DFT results

## Sn₆SSe₅ in P2/m, monoclinic
PBE results
volume per atom: 27 Å3/atom

## InScO₃ in P3m1, trigonal, under biaxial strain of +2.4% in the (11-20) plane
HSE06 results
computed minimum direct energy gap: 3.472 eV